Simulation summary

Compound  Space group  Case  Theory  Remark  Result
TiO2-II  Pbcn  -  r²SCAN  -  lowest optical phonon at the zone centre (negative if imaginary) 147.7 cm⁻¹
monoclinic Si₆C₅Ge  No. 8  -  revTPSS  -  density of states within about 0.4 eV of the Fermi level 0.082 states/eV per atom
monoclinic GaAl₃As₃Sb  No. 8  under +3% shear between [001] and [010]  PBE+D3(BJ)  -  hole mass (harmonic mean over directions) 0.190 m_e
rhombohedral CuAlTi₂O₆  No. 146  (0001) in-plane biaxial strain of -1.5%  PBEsol  doubtful  static permittivity 26.6
trigonal TaBSi₂  No. 156  -  PBEsol  -  shear modulus (Hill average) 70.03 GPa; Young's modulus (Hill average) 184.6 GPa; elastic constant C11 232.5 GPa; elastic constant C12 96.38 GPa; elastic constant C13 139.8 GPa; elastic constant C33 368.3 GPa
trigonal PbSn₂Se₃  No. 164  -3% axial strain in the [0001] direction  SevenNet-l3i5 (machine-learned potential)  without LO-TO splitting  top optical phonon 152 cm⁻¹
PdCo3GeSi3  Pm  -  r²SCAN  -  volume 12.6 Å³ per atom
orthorhombic Fe₂Ru₃Ni₃  No. 47  -  r²SCAN  -  net moment 0.98 μB per atom
cubic AuMnSi  No. 216  -  PBEsol  -  net moment 1.33 μB per atom
TiW4  Fmmm  +1.6% biaxial strain in the (001) plane  EAM (force field)  -  energy relative to the unstrained cell 11.94 meV/atom; mean in-plane stress, positive in tension 7.145 GPa
trigonal Cu₂ScAlO₄  No. 164  -  PBE  -  shear modulus (Hill average) 55.93 GPa; Young's modulus (Hill average) 148.9 GPa; elastic constant C11 216.1 GPa; elastic constant C12 75.03 GPa; elastic constant C13 94.79 GPa
alpha-PbO  -  -  PBE+D3(BJ)  -  lowest optical phonon at the zone centre (negative if imaginary) 80.92 cm⁻¹